DFT results

hexagonal C2SiTi2W in #194, substitutional antimony impurity at the silicon site (SbSi), site fraction 1/8 by AM05 -> average DOS within approximately ±0.4 eV of the Fermi level 0.481 states/eV per atom
PtCu2 in I41/amd, (101) surface, 10.9 Å film by r2SCAN+SOC -> WF 4.97 eV
(10-10)-oriented hexagonal BaBi3Ti surface in #194, 13.0 Å thin film by HSE06 -> calculated E_gap 0.00 eV
(010)-oriented monoclinic Br4CaLi2 surface in #12, 8.5 Å thin film by HSE06 -> calculated E_gap 5.38 eV
monoclinic ordered Cd0.8Hg0.2S0.6Te0.4 in #8, substitutional selenium impurity at the tellurium site (SeTe) (next to 2 Cd and 2 Hg), site fraction 1/6 by r²SCAN -> substitution energy -0.34 eV
trigonal Mo4Ta5 in #164, substitutional vanadium impurity at the tantalum site (site 3 of 3), site fraction 1/20 by HSE06 -> average DOS within approximately ±0.4 eV of the Fermi level 0.687 states/eV per atom
Fr2NaInF6 in Fm-3m by PBEsol -> minimum optical phonon frequency ω_min at the Γ point (imaginary modes negative) 56.45 1/cm
tetragonal CuHfP2 in #129, substitutional cobalt impurity at the copper site (CoCu), site fraction 1/8 by r²SCAN -> substitution energy -0.44 eV
tetragonal Co2RuTa in #139 by LDA -> average DOS within approximately ±0.2 eV of the Fermi level 0.810 states/eV per atom, Fermi-surface average of v_F 3.077 10⁵ m/s
(100)-oriented orthorhombic ordered In0.5Ga0.5P0.5Sb0.5 surface in #25, 18.9 Å thin film by sX-LDA -> calculated E_gap 0.55 eV
monoclinic GaI4K2Na in #10 by LDA -> calculated largest E_g near the Fermi energy 2.983 eV, calculated ε(lowest unoccupied) − ε(highest occupied) 2.983 eV
BaSrTiNbO6 in F-43m by r²SCAN (remark: doubtful: the k-mesh, or the interpolation on it, may be too coarse) -> average DOS within approximately ±0.4 eV of the Fermi level 0.197 states/eV per atom